HfSiC2 (P3m1), (11-20) surface, 6.7 Å film | HSE06@PBE | ionization energy 4.15 eV
Al₄As₃Sb (#38) | PBE (remark: doubtful) | ε(0) 12.5
BaCO₃ (#62), (001) facet, t_film = 4.4 Å | PBE+D3(BJ) | specific surface energy 0.62 J m-2
BiSbSeTe₂, neutral bismuth monovacancy (next to 4 Se and 2 Te) in a sheet, supercell of 20 atoms | PBEsol (remark: doubtful) | net μ_spin per cell 0.001 Bohr magnetons | highest spin moment of any atom 0.000 Bohr magnetons
Zr₃CN (#161) | PBE | density of electronic states g(E) within roughly 0.4 eV on either side of the Fermi level 0.613 states/eV per atom
frohbergite (FeTe₂), (001) facet, t_film = 11.5 Å | PBEsol (remark: doubtful) | electron work function 4.82 eV
SnSb₂Se₂Te₂, two-dimensional crystal | PBE (remark: doubtful) | hole effective mass mh* harmonically averaged over directions 0.430 m_e
Ga₂PSb (#31), (100) facet, t_film = 4.1 Å | MACE-MPA-0+D3(BJ) (machine-learned potential) | specific surface energy 0.62 J m-2
BaPb (Cmcm) | PBE | ΔHf -0.63 eV atom⁻¹; vs measured: formation enthalpy = -150 kJ/mol
GaBP₂ (#156), (11-20) facet, t_film = 3.5 Å | PBEsol | specific surface energy 0.56 J m-2
TiAlGa₂O₆ (#146) | SevenNet-l3i5 (machine-learned potential) | ΔHf -2.33 eV atom⁻¹
HfTiSi₄ (#22), (110) facet, t_film = 8.4 Å | PBEsol | mean nearest-neighbour (NN) spacing 2.530 Å | film thickness t from the outermost nuclear positions 7.554 Å | minimum interatomic distance 2.465 Å
zinc-blende CdSe, (110) facet, t_film = 10.9 Å | PBE | mean nearest-neighbour (NN) spacing 2.635 Å | film thickness t from the outermost nuclear positions 9.101 Å | minimum interatomic distance 2.606 Å
Ga₁₃C₂ (#166), (0001) facet, t_film = 11.9 Å | PBE+D3(BJ) | density of electronic states g(E) within roughly 0.2 eV on either side of the Fermi level 0.256 states/eV per atom
rock-salt SnSe, (110) facet, t_film = 18.9 Å | r²SCAN+rVV10 | electron work function 4.24 eV; vs measured: SnSe (Pnma): work function = 3.9 eV
Cd3SeS2 (Cmc21), (110) surface, 6.3 Å film | r²SCAN | E_vac − E_CBM 3.91 eV